Computed values

compound & symmetry & system & method & remark & result \\
\hline
Zr2GaC & P63/mmc & Br_i & DFT (r2SCAN) & with one Ga atom pushed out of its site, with the framework broken & E_bind (single Br interstitial) 1.82 eV \\
Mg7In8SnSe16S4 & P3m1 & start: HSE06 & GW (G0W0@HSE06) & - & calculated band gap 0.71 eV \\
HfTiRe & Imma & (112) surface plane & DFT (r2SCAN) & - & E_surf 2.63 J/m2 \\
InGa2N3 & Cmc21 & - & HSE06 with spin-orbit coupling where it matters, at 300 K & - & HSE06 electron DOS mass 0.17 m0 \\
Zr18BeC12 & Cm & spin-restricted & DFT (r2SCAN) & - & formation energy per atom -0.76 eV/atom \\
10H-silicon carbide & P3m1 & P_i & the study of a defect (r2SCAN, against HSE06's band edges, with one trapped carrier's self-interaction removed) & - & defect formation energy E_f (E_F at midgap, most favorable chemical potentials) 8.42 eV; interstitial E_f at E_F = E_g/2 (elemental chemical potential) 8.42 eV \\
zinc-blende InAs & F-43m & Ge on As's site & r2SCAN+rVV10, against HSE06's band edges & - & acceptor ionization energy ΔE_A from the valence band edge 0.12 eV; deepest defect level measured from the nearest band edge 0.12 eV \\
layered perovskite NaLaTiO4 & - & - & DFT (r2SCAN) & - & mass density 4.91 g/cm³; atomisation energy per atom 6.25 eV/atom \\
CuCd2InS4 & I-42m & - & DFT (r2SCAN) & - & formation energy per atom -0.72 eV/atom \\
RbBa4Sb3O & I4/mcm & (100) surface plane & r2SCAN+rVV10 & - & ionization potential (IP) 2.47 eV \\
LaPd4Au2 & I4/mmm & - & DFT (r2SCAN) & - & shear elastic modulus 34 GPa; Young's modulus E 95 GPa \\
Ti3SbN & Cmcm & (131) surface plane & DFT (r2SCAN) & - & E_surf 1.39 J/m2 \\
Hg3BeSe4 & I-42m & V_Hg^0, Hg-rich conditions & r2SCAN+rVV10 & - & defect formation enthalpy ΔH_f 1.81 eV \\
SrAu2Zn9 & I41/amd & (310) surface plane & DFT (r2SCAN) & - & E_surf 1.02 J/m2 \\
BaS4O13 & C2/c & - & hybrid DFT (HSE06) & - & calculated band gap 7.05 eV \\
Mg4Ag3Tl & P4/mmm & - & DFT (r2SCAN) & - & specific surface energy of the easiest face in its most favourable termination 0.31 J/m2; electron work function for the energetically most favorable surface orientation and termination 3.56 eV \\
Ac2Au2Pb & P4/mbm & - & DFT (r2SCAN) & - & net magnetic moment μ 0.00 μB per atom \\
AgCdGaTe3 & I-42d & - & the study of doping limits (r2SCAN+rVV10, against HSE06's band edges) & - & lowest Fermi level attainable by p-type doping, referenced to the VBM 0.20 eV; E_CBM − E_pin for n-type doping 0.36 eV; lower of the two doping limits, each measured into the gap from its band edge 0.20 eV \\
Ca2Mn2As2O & C2/m & - & DFT (r2SCAN) & - & atomic volume 18.8 Å³ per atom \\
AcSBr & P21/c & - & r2SCAN+rVV10 & - & formation energy per atom -2.48 eV/atom \\
ScInS3 & Cmc21 & - & G0W0 with the Bethe-Salpeter equation (from r2SCAN) & - & G0W0-BSE energy of the first direct exciton 3.16 eV; calculated E_b of the optical-gap exciton 0.26 eV \\
ZnMnSnO4 & P4122 & - & r2SCAN+U & - & atomic volume 12.0 Å³ per atom \\
Sr8Pa3IrF44 & P1 & - & hybrid DFT (HSE06) & - & calculated E_g^dir 2.84 eV \\
Li2SrSiS4 & I-42m & V_S^0, S-rich conditions & DFT (r2SCAN) & - & defect formation enthalpy ΔH_f 3.47 eV \\
La4TcSi5O18 & P1 & - & DFT (r2SCAN) & - & net magnetic moment μ 0.04 μB per atom \\
chromium dinitride & P63/mmc & - & hybrid DFT (HSE06) & - & calculated band gap 0.72 eV \\
Sc3Zr5N8 & R-3m & compare: mixture & DFT-LDA & - & volume V calculated within the local density approximation (LDA) 11.30 Å³ per atom; formation energy in the local density approximation -2.239 eV/atom \\
ZnBeTe2 & I-42d & - & DD-RSH-CAM with spin-orbit coupling & - & calculated band gap 2.77 eV \\
orthorhombic perovskite bismuth indate & Pna21 & (110) surface plane & band alignment (HSE06, as a correction to r2SCAN) & about 0.4 eV more on a face of like energy; a learned potential puts a cut that couldn't be used 0.13 J/m² lower & lower of the electron and hole barriers from GaAs (HSE06, most stable facet) 0.83 eV \\
CdGa2SnAs4 & I-42m & - & hybrid DFT (HSE06) & - & calculated E_g^dir 0.63 eV; calculated E_g^SOC 0.51 eV \\
Ca2CoTaO6 & P21/m & - & r2SCAN+U & - & calculated E_g^dir 1.90 eV \\
Ba5SrO6 & C2/m & - & an optimally tuned hybrid with spin-orbit coupling & - & calculated band gap 4.14 eV \\